Q: What does DD-RSH-CAM give for Ga substituting for As (3-fold site) in As2Se3 (space group C2/m) (1 in 12)?
A: The computed widest gap near the Fermi level is 1.129 eV and the computed gap between filled and empty levels is 1.129 eV.
When undoped As2Se3 (amorphous) is measured, the optical gap is 1.7 eV (optical absorption edge).

Q: What does HSE give for SnB2TiO6 (space group R-3)?
A: The computed widest gap near the Fermi level is 3.169 eV and the computed gap between filled and empty levels is 3.169 eV.

Q: What does HISS give for Cs2NaIrCl6 (space group P-3m1)?
A: The computed widest gap near the Fermi level is 4.578 eV and the computed gap between filled and empty levels is 4.578 eV.

Task: estimate the HSE result for ReI3 (space group P21/m).
Answer: computed widest gap near the Fermi level 1.334 eV and computed gap between filled and empty levels 1.334 eV

Task: estimate the LC-ωPBE result for a neutral Cd-on-Zn antisite in CdZn2STe2 (space group C222) (24-atom cell).
Answer: computed widest gap near the Fermi level 5.120 eV and computed gap between filled and empty levels 5.120 eV

Q: What does GAM give for Cs2TiBr5I (space group I4mm)?
A: The computed widest gap near the Fermi level is 1.013 eV and the computed gap between filled and empty levels is 1.013 eV.

Q: What does GGA-PBEsol give for Br at the F position (site 1 of 4) in MgAu2F8 (space group P21/c) (1 out of 32)?
A: The computed widest gap near the Fermi level is 1.474 eV and the computed gap between filled and empty levels is 1.474 eV.

Task: estimate the HSE result for Ce at the Ti position in macedonite (PbTiO3) (12.5% Ce doping).
Answer: computed widest gap near the Fermi level 2.911 eV and computed gap between filled and empty levels 2.911 eV

Task: estimate the GAM result for Pt substituting for Ni in CdNiC2O6 (space group R-3) (1 in 7) (remark: doubtful).
Answer: computed widest gap near the Fermi level 0.651 eV

Q: What does r²SCAN give for a neutral native K interstitial in KSe (space group P-62m) (36-atom host supercell) (remark: doubtful: the moment doesn't fit the electron count, so bands are partly filled on this k-mesh)?
A: The computed widest gap near the Fermi level is 0.685 eV and the computed gap between filled and empty levels is 0.000 eV.

Q: What does r2SCAN+D3(BJ) give for Au at the Cu position in chalcostibite CuSbS2 (1 out of 8)?
A: The computed widest gap near the Fermi level is 1.009 eV and the computed gap between filled and empty levels is 1.009 eV.
In the lab, undoped CuSbS2 (Pnma) shows a band gap of 1.5 eV.

Task: estimate the HSE result for C at the Ge position (site 3 of 3) in SnGe6Si (space group I-4) (1 out of 24).
Answer: computed widest gap near the Fermi level 0.515 eV and computed gap between filled and empty levels 0.515 eV

Task: estimate the GGA-PBEsol result for Al3B2P3As2 (space group R3m).
Answer: computed widest gap near the Fermi level 0.317 eV and computed gap between filled and empty levels 0.317 eV

Q: What does HISS give for a neutral Br vacancy in Fr2PdBr6 (space group Fm-3m) (36-atom host supercell)?
A: The computed widest gap near the Fermi level is 1.787 eV, the computed gap between filled and empty levels is 1.787 eV, the net spin moment of the cell is 1 μB and the largest spin moment on one atom is 0.487 μB.

Task: estimate the HSE result for La4HfZrO10 (space group Amm2).
Answer: computed widest gap near the Fermi level 5.117 eV and computed gap between filled and empty levels 5.117 eV

Q: What does HSE give for Bi at the Nb position (site 2 of 2) in Nb2GeO6 (space group Cc) (1 out of 8)?
A: The computed widest gap near the Fermi level is 3.060 eV and the computed gap between filled and empty levels is 3.060 eV.

Q: What does BLYP give for a neutral native vanadium interstitial in ScVP2O8 (space group C2/m) (36-atom host supercell)?
A: The computed widest gap near the Fermi level is 0.644 eV and the computed gap between filled and empty levels is 0.016 eV.

Q: What does DD-RSH-CAM give for Se substituting for Cl (12-fold site) in Ba2SrCl6 (space group P-62m) (1 in 36) (remark: doubtful)?
A: The computed widest gap near the Fermi level is 3.410 eV.

Q: What does HSE give for Na2Al2SSe3 (space group C2)?
A: The computed widest gap near the Fermi level is 3.866 eV and the computed gap between filled and empty levels is 3.866 eV.

Q: What does LDA give for Ga at the Zn position (site 3 of 3) in Zn3Mo2O9 (space group P21/m) (1 out of 6)?
A: The computed widest gap near the Fermi level is 2.860 eV and the computed gap between filled and empty levels is 0.000 eV.

Q: What does HSE give for Mg4HfSnO8 (space group F-43m)?
A: The computed widest gap near the Fermi level is 4.393 eV and the computed gap between filled and empty levels is 4.393 eV.

Task: estimate the B3LYP result for Mn substituting for Mg in MgMoN2 (space group P63/mmc) (12.5% Mn).
Answer: computed widest gap near the Fermi level 1.590 eV, computed gap between filled and empty levels 1.590 eV, net spin moment of the cell 5 μB and largest spin moment on one atom 4.234 μB

Task: estimate the GGA-PBEsol result for HgZn2Te3 (space group Pm).
Answer: computed widest gap near the Fermi level 0.373 eV and computed gap between filled and empty levels 0.373 eV

Task: estimate the GGA-PBEsol result for As at the Bi position in trirutile MgBi2O6 (25% As doping).
Answer: computed widest gap near the Fermi level 0.755 eV
In the lab, MgBi2O6 (P42/mnm) shows a band gap of 1.8 eV (approximate, n-type conducting).

Task: estimate the HSE result for Ca at the Sr position in scheelite-type SrMoO4 (space group I41/a) (1 out of 8).
Answer: computed widest gap near the Fermi level 5.189 eV and computed gap between filled and empty levels 5.189 eV

Task: estimate the HSE result for Cu4In3GaO8 (space group P2/m).
Answer: computed widest gap near the Fermi level 1.761 eV and computed gap between filled and empty levels 1.761 eV

Q: What does HSE06+D3(BJ) give for a neutral native I interstitial in I (space group Cmcm) (32-atom host supercell) (remark: doubtful: the k-mesh, or the interpolation on it, may be too coarse)?
A: The computed widest gap near the Fermi level is 0.740 eV.
Experimentally, undoped I (Cmce) has a band gap of 1.3 eV.

Q: What does GW (G0W0 from PBEsol) give for a neutral S vacancy (site 3 of 5) in Pb7S5SeTe (space group Cm) (42-atom host supercell)?
A: The computed widest gap near the Fermi level is 0.622 eV and the computed gap between filled and empty levels is 0.622 eV.

Task: estimate the HSE result for Sn3Si4Ge7 (space group R3).
Answer: computed widest gap near the Fermi level 0.985 eV and computed gap between filled and empty levels 0.985 eV

Task: estimate the HSE result for GeS2 (space group Pc).
Answer: computed widest gap near the Fermi level 3.558 eV and computed gap between filled and empty levels 3.558 eV
Experiment gives GeS2 (phase not stated) a band gap of 3.4 eV.

Q: What does mBEEF give for a neutral Te vacancy (site 3 of 3) in Pb8Se3Te5 (space group Pmm2) (32-atom cell)?
A: The computed widest gap near the Fermi level is 0.352 eV and the computed gap between filled and empty levels is 0.352 eV.

Q: What does HSE give for Ge at the Pb position (next to 6 S) in MgPb3S2Se2 (space group R3m) (1 out of 12)?
A: The computed widest gap near the Fermi level is 0.796 eV and the computed gap between filled and empty levels is 0.796 eV.